Computed values

| compound | symmetry | system | functional | remark | result |
|---|---|---|---|---|---|
| GeBiSbTe4 | - | gallium-on-germanium substitution (GaGe) in a sheet, 1 out of 4 | LDA | doubtful | workfunction 5.07 eV |
| hexagonal-diamond Ge | P63/mmc | neutral Ge interstitial, 48-atom cell, from the pure elements | PBEsol | - | E_f 2.78 eV |
| MnBi2Se2Te2 | R-3m | - | PBE+D3(BJ) | - | hole conductivity effective mass (directional harmonic mean) 0.220 m0; largest local spin magnetic moment μ_spin 4.150 μ_B |
| TaSe2 | - | neutral vacant selenium site (VSe) in a sheet, 36-atom supercell, Se-rich conditions | PET-MAD-S 1.6 (machine-learned potential) | - | E_f 1.93 eV |
| Sb2SeS2 | - | freestanding sheet | PBE+D3 | doubtful: it includes the strain energy of another functional's geometry | ΔE_mix vs. isostructural 2D Sb2Se3 and 2D Sb2S3 24.72 meV atom⁻¹ |
| ordered Hf0.5Ti0.5N (110) | P4/mmm | d_slab = 4.3 Å | LDA | - | ⟨dNN⟩ 2.084 Å; slab thickness between the outermost nuclei 2.269 Å; minimum distance between any two atoms 2.066 Å |
| MgZnSiO4 | Imma | indium-on-silicon substitution (InSi), 1 out of 8 | LDA | doubtful: it includes the strain energy of another functional's geometry | substitutional energy 4.88 eV |
| YBiSSe2 | R3m | - | optB86b-vdW | - | average electron effective mass 0.27 m0 |
| BaSrF2Cl2 | Imma | - | PBE+SOC | doubtful: it includes the strain energy of another functional's geometry | energy of mixing ΔE_mix (reference states: BaFCl and SrFCl, both in space group P4/nmm) 11.76 meV atom⁻¹ |
| ordered CdS0.5Se0.5 (11-20) | P3m1 | d_slab = 8.4 Å | PBE+D3(BJ) | doubtful: it includes the strain energy of another functional's geometry | surface energy 0.45 J/m^2 |
| InGa5Se6 | Cm | - | HSE06@PBE | - | calculated direct band gap 1.527 eV |
| PdCoIr2Si8 | Cmmm | - | r2SCAN+rVV10 | doubtful: it includes the strain energy of another functional's geometry | heat of formation -0.42 eV/atom |
| In3GaSe4 | Cm | - | HSE06@PBE | - | calculated energy gap 0.92 eV |
| ordered WGe0.5Si1.5 (010) | Amm2 | d_slab = 9.2 Å | PW91 | doubtful: it includes the strain energy of another functional's geometry | surface energy 2.01 J/m^2 |
| 2H-SiC | P63mc | neutral hydrogen in an interstitial position (H_i), 48-atom supercell, C-rich conditions | PBEsol | doubtful: it includes the strain energy of another functional's geometry | E_f 2.56 eV |
| Ti3F6Br2Cl4 | C2/m | - | PBE+D3(BJ) | - | cell volume per atom 23.6 Å³/atom |